| Compound | Space group | System | Theory | Remark | Result |
|---|---|---|---|---|---|
| RhPd2Be3 | #123 | - | r²SCAN | - | ΔHf -0.66 eV/atom |
| K3LaTe2O9 | #194 | - | G0W0 from r2SCAN, before the exciton | - | theoretical G0W0 band gap without excitonic effects 5.72 eV |
| Sr2P | #166 | - | r²SCAN | - | theoretical density 2.75 g/cm^3; E_compound − E_competing phases 44 meV atom⁻¹; cohesive energy (E_coh) 3.35 eV/atom; density of states at the Fermi energy 0.32 per eV per atom |
| Sb16Se21S3 | #2 | - | HSE06+D3 | - | atomic volume 25.3 Å³/atom |
| ScPd | Pm-3m | - | r2SCAN+rVV10 | - | compression modulus 126 GPa |
| MgPdAl | #74 | - | r2SCAN+rVV10 | - | atomic volume 16.4 Å³/atom |
| Pd5ZnP | P4/mmm | - | r²SCAN | - | shear modulus μ 60 GPa; Young modulus 162 GPa |
| CaIn2P2 | #194 | - | r²SCAN | - | magnetic moment per atom 0.00 μB per atom |
| TmTaGe | #129 | - | r²SCAN | 4f levels left out | theoretical electronic band gap 0.00 eV |
| Sc2TiO5 | #36 | - | phonons at Γ and the response to a field (r2SCAN+U) | - | static permittivity entered in the AMSET transport calculation 17.8; ħω_po 84 meV |
| Mg2GeSiN4 | #31 | - | derived from AMSET without the carriers' screening of phonons (r2SCAN's bands fitted to HSE06's, with spin-orbit coupling), and from the phonons' Boltzmann equation (r2SCAN) | - | ZT_max (n-type, T = 600 K, κph scaled from 300 K) 0.0057 |
| SrCaLaBiO6 | #4 | (110) slab | r²SCAN | - | specific surface energy 1.20 J m⁻² |
| Zr6N5 | C2/m | - | r²SCAN | - | theoretical density 7.06 g/cm^3; E_compound − E_competing phases -1 meV atom⁻¹; cohesive energy (E_coh) 7.07 eV/atom; density of states at the Fermi energy 0.38 per eV per atom |
| Sr2CdAs2 | #36 | - | HSE06+D3 | - | magnetic moment per atom 0.00 μB per atom |
| MgZn7O8 | #156 | - | r2SCAN+rVV10 | - | magnetic moment per atom 0.00 μB per atom |
| Th2PbC | #166 | - | Eliashberg theory (on r2SCAN's linear response, with PBEsol's spin-orbit correction) | - | Sommerfeld coefficient γ (r2SCAN, SOC-corrected where applicable) 9.53 mJ/(mol K²); r2SCAN superconducting critical temperature from the anisotropic Eliashberg equations with any spin–orbit coupling (SOC) correction applied 3.5 K; dimensionless e-ph coupling constant 0.79; superconducting Tc within the isotropic approximation to Eliashberg theory 3.0 K; London magnetic penetration depth of the defect-free crystal (r2SCAN plus any SOC correction) 64 nm; clean-limit coherence length (r2SCAN, with any SOC correction) 133 nm |